HSE run on tetragonal Sc5CuZn4 (No. 123) finished: mean density of states in a window of roughly ±0.2 eV centred on EF = 0.538 states/eV per atom
GGA-PBEsol run on cubic NpSe(110) surface (No. 225), film thickness 12.1 Å finished: mean density of states in a window of roughly ±0.2 eV centred on EF = 3.811 states/eV per atom, degree of spin polarisation around EF = 86.72 %, highest spin magnetic moment among all atomic sites = 3.827 Bohr magnetons
HSE run on cubic RuCoCuAl (No. 216) finished: mean density of states in a window of roughly ±0.2 eV centred on EF = 0.298 states/eV per atom, degree of spin polarisation around EF = -23.20 %, highest spin magnetic moment among all atomic sites = 1.761 Bohr magnetons
vdW-DF2 run on BaCu2P2 (I4/mmm), (100) surface, 7.9 Å film (remark: doubtful) finished: mean density of states in a window of roughly ±0.2 eV centred on EF = 0.509 states/eV per atom